{"compound": "Tl2MnBr4Cl2", "space_group": "I4/mmm", "method": "r2SCAN+U+rVV10", "E above hull [meV atom⁻¹]": 84, "ρ_calc [g/cm^3]": 5.72, "formation enthalpy with spin-orbit coupling [eV atom⁻¹]": -0.896}
{"compound": "Pd3Cu2Au7", "space_group": "#69", "method": "r²SCAN", "⟨ε2^inter⟩ (800–2500 nm)": 14}